Compound; Space group; System; Functional; Valence band maximum below the vacuum level [eV]
(100)-oriented Rb₂MgHF₃ surface; #71; 10.1 Å thick film; DFT-HSE06; 5.32
(001)-oriented CsI₄ surface; #14; 5.1 Å thick film; DFT-r2SCAN; 5.97